According to MACE-MPA-0 (machine-learned potential), Sc3VN4 (Cmmm, #65) has a ΔH_f of -1.73 eV per atom.

At the DFT (PBEsol) level, Sc2GeTe (R3m, #160) shows a minimum optical phonon frequency ω_min at the Γ point (imaginary modes negative) of 115.5 cm-1, a phonon contribution to the basal-plane electrical resistivity at 300 K of 34.68 μΩ cm, a phonon contribution to the c-axis resistivity at 300 K of 28.85 μΩ cm, an e-ph coupling constant of 0.173 and an electron mean free path at 300 K of 12.51 nm.

According to HSE06 hybrid DFT, ordered In0.75Al0.25N (Cm, #8) (at the lattice parameters of Ga3AlN4) has a calculated energy gap of 0.67 eV.

According to r2SCAN meta-GGA, Ag2CuAsTe4 (I-4) has a minimum optical phonon frequency ω_min at the Γ point (imaginary modes negative) of 24.57 cm-1.